Calculated properties

Compound, Symmetry, Functional, Mean interband ε2 from 800 to 2500 nm
intermetallic La2MgAu3Sn4, No. 115, DFT (r2SCAN), 28